Calculated properties

Within r2SCAN with HSE06's shift, amorphous Al58Zr42 oxide (remark: a learned potential made the glass) is found to have a calculated Tauc gap of 5.402 eV and a refractive index at 633 nm of 1.929.
Within r2SCAN with HSE06's shift, amorphous Ge35Sb16Se49 (remark: a learned potential made the glass; this method failed a lab check: Tauc gap, between like materials) is found to have a calculated Tauc gap of 0.788 eV.
Within r2SCAN with HSE06's shift, amorphous Hf69La22Sc9 oxide (remark: a learned potential made the glass) is found to have a calculated Tauc gap of 5.379 eV and a refractive index at 633 nm of 2.104.
Within r2SCAN with HSE06's shift, amorphous Al35Ti35Ta30 oxide (remark: a learned potential made the glass) is found to have a calculated Tauc gap of 4.201 eV and a refractive index at 633 nm of 2.113.
Within r2SCAN with HSE06's shift, amorphous Te53Ge18Se18As11 (remark: a learned potential made the glass; this method failed a lab check: Tauc gap, between like materials) is found to have a calculated Tauc gap of 0.894 eV.
amorphous Ge41Se27Te19Sn13 was studied in r2SCAN with HSE06's shift (remark: a learned potential made the glass; this method failed a lab check: Tauc gap, between like materials), where its calculated Tauc gap equals 0.523 eV.
amorphous ZrO2–Ta2O5–Al2O3 (67.5 mol% ZrO2, 22.5 mol% Ta2O5, 9.9 mol% Al2O3) was studied in r2SCAN with HSE06's shift (remark: a learned potential made the glass), where its calculated Tauc gap equals 4.867 eV and its refractive index at 633 nm equals 2.082.
Within r2SCAN with HSE06's shift, amorphous Al88Ti12 oxide (remark: a learned potential made the glass) is found to have a calculated Tauc gap of 4.307 eV and a refractive index at 633 nm of 1.775.
amorphous La52Al31Zr17 oxide was studied in r2SCAN with HSE06's shift (remark: a learned potential made the glass), where its calculated Tauc gap equals 5.484 eV and its refractive index at 633 nm equals 1.971.
amorphous Nb2O5-Ta2O5 (molar ratio 63:37) was studied in r2SCAN with HSE06's shift (remark: a learned potential made the glass), where its calculated Tauc gap equals 4.204 eV.
Within r2SCAN with HSE06's shift, amorphous B2O3–SiO2–Na2O–P2O5 (23.7 mol% B2O3, 47.3 mol% SiO2, 19.1 mol% Na2O, 9.9 mol% P2O5) (remark: a learned potential made the glass) is found to have a calculated Tauc gap of 6.878 eV and a refractive index at 633 nm of 1.470.
Within r2SCAN with HSE06's shift, amorphous Si52B48 oxynitride with 21% N (remark: a learned potential made the glass) is found to have a calculated Tauc gap of 5.959 eV and a refractive index at 633 nm of 1.542.
Within r2SCAN with HSE06's shift, amorphous SnO2–SiO2–Al2O3–WO3 (77.5 mol% SnO2, 10.5 mol% SiO2, 4.7 mol% Al2O3, 7.3 mol% WO3) (remark: a learned potential made the glass) is found to have a calculated Tauc gap of 2.967 eV and a refractive index at 633 nm of 1.962.
amorphous Ta2O5–Al2O3–Nb2O5 (53 mol% Ta2O5, 31 mol% Al2O3, 16 mol% Nb2O5) was studied in r2SCAN with HSE06's shift (remark: a learned potential made the glass), where its calculated Tauc gap equals 4.495 eV and its refractive index at 633 nm equals 2.001.
amorphous Si62Zr22Al16 oxynitride with 25% N was studied in r2SCAN with HSE06's shift (remark: a learned potential made the glass), where its calculated Tauc gap equals 3.941 eV and its refractive index at 633 nm equals 1.826.
amorphous Se80Ag14Ga6 was studied in r2SCAN with HSE06's shift (remark: a learned potential made the glass; this method failed a lab check: Tauc gap, between like materials), where its calculated Tauc gap equals 0.914 eV.